Computed values

K3W2Mo4As6 in I4/mmm, (001) surface, another cut / r2SCAN meta-GGA / surface formation energy 0.81 J/m²
Zr2Ru3Ir in P63/mmc / r2SCAN meta-GGA / mass per unit volume 11.42 g/cc / E_hull (compound itself excluded from the hull) 56 meV per atom / cohesive energy (E_coh) 6.75 eV per atom / total density of states (TDOS) at EF 0.84 per eV per atom